{"formula": "ordered LaNiGa₁.₅Al₀.₅", "sg": "Cmmm", "xc": "DFT-PBE", "lowest Γ-point phonon frequency excluding acoustic modes (imaginary reported as negative) [cm^-1]": 70.27}
{"formula": "MnFeB₂ (manganese iron boride)", "sg": "Pmn2₁", "xc": "DFT-PBEsol", "lowest Γ-point phonon frequency excluding acoustic modes (imaginary reported as negative) [cm^-1]": 231.9}
{"formula": "InGaSSe", "sg": "R3m", "xc": "SevenNet-0+D3(BJ) (machine-learned potential)", "lowest Γ-point phonon frequency excluding acoustic modes (imaginary reported as negative) [cm^-1]": 37.38}
{"formula": "intermetallic PdAuSn₈", "sg": "C222", "xc": "PET-OMat-S (machine-learned potential)", "lowest Γ-point phonon frequency excluding acoustic modes (imaginary reported as negative) [cm^-1]": 34.44}